Q: What does r2SCAN meta-GGA give for the (310) surface of TiTc (Pm-3m)?
A: The E_surf is 2.82 J/m².